Simulation summary

crystal  space group  case  theory  remark  calculated band gap [eV]  experiment
RhSn₂  I4/mcm, tetragonal  +2% biaxial strain in the (110) plane  HSE06  -  0.00  unstrained RhSn2 (C16, I4/mcm): band gap 0 eV (a metal, no gap)
Na3Mn2BiO6  C2/m  at 5 GPa  HSE06  -  2.32  -
Hf₄SnS₇Se₃  P3m1, trigonal  -  evGW0@r²SCAN  -  1.42  -
Sc₂H₂FBr₃  P3m1, trigonal  +4.5% shear strain between [11-20] and [0001]  evGW@r²SCAN  -  5.79  -
In₂Ga₃As₅  Imm2, orthorhombic  -  r2SCAN  -  0.38  Ga0.6In0.4As (alloy, F-43m): band gap 0.9 eV (polycrystal, direct, n-type, extrapolated to 0 K, optical absorption)
Ni3HgAl2  P4/mmm  -  HSE12  -  0.00  -
Zn₃Mg₃Se₂Te₄  Cm, monoclinic  -  PBEsol  -  1.30  -
Ag₂PbTe₃  Cmc2₁, orthorhombic  -  HSE06  -  0.00  -
Bi3S3O2  I4/mmm  at 4 GPa  HSE06+D3  -  0.52  -
Ta₃W₂Mo₃  Pmmm, orthorhombic  -  PBEsol  -  0.00  -
HfZrSnSe6  R-3  R-3 order with 100% unlike pairs  vdW-DF3-opt2  doubtful: the gap is so narrow that the bands may be crossed or inverted  0.06  -
PbZnSSe  R3m, rhombohedral  at 1 GPa  optPBE-vdW  -  0.30  -
keatite (SiO₂)  -  -  DD-PBE0  -  10.15  SiO2 (quartz, P3121): band gap 9.0 eV (approximate)
Pt₅AgSe  P4/mmm, tetragonal  -  HSE06  -  0.00  -
ScAuAl  P6̄2m, hexagonal  on the lattice of ScAuIn  optPBE-vdW  -  0.00  -
C₆H₂F₄O₂  P2₁/c, monoclinic  at 2 GPa  r²SCAN+rVV10  -  3.25  -
MgZrF6  P4/mmm  +2.4% biaxial strain in the (001) plane, other dimensions held  HSE06  -  1.82  -
Ni₂Cu₃Au₃  P2/m, monoclinic  -  AM05+SOC  -  0.00  -
AuCuFe2O4  P-6m2  on the lattice of AgCuFe2O4  SCAN+rVV10  doubtful: a control may not isolate what it is meant to, or may not be quite as described  0.00  -
SnBi₄S₇  Cm, monoclinic  -4.5% uniaxial strain along [100], other dimensions held  B3PW91  -  1.17  -
Pt₂GeSn  Pmmn, orthorhombic  -  HSE12  -  0.00  -
Zn₃Hg₂S₄Se  I4̄m2, tetragonal  -  HSE06  -  1.28  -
BeCd₃S₄  I4̄2m, tetragonal  -1% uniaxial strain along [110]  PBEsol0  -  3.22  -
Xe  Fm-3m  at 4 GPa  TASK  -  8.86  Xe (solid, Fm-3m) at ambient pressure: band gap 9.3 eV (55 K)